Calculated properties

Ru3Co6Cu5 [P3m1, No. 156] (uniaxially strained by +0.5% along [0001]) was studied in PET-OMat-S (machine-learned potential), where its strain energy per atom equals 0.242 meV atom⁻¹ and its longitudinal stress in uniaxial tension (+) or compression (−) equals 1.288 GPa.

Zn3SSe2 [I-4m2, No. 119] (uniaxially strained by -2% along [001]) was studied in PBEsol, where its a equals 3.952 angstrom, its unit cell dimension c equals 16.29 angstrom, its density equals 5.041 g cm⁻³, its average distance from each atom to its closest neighbor equals 2.384 angstrom, its minimum first-shell distance around S equals 2.343 angstrom and its longest S bond length in the first coordination shell equals 2.343 angstrom.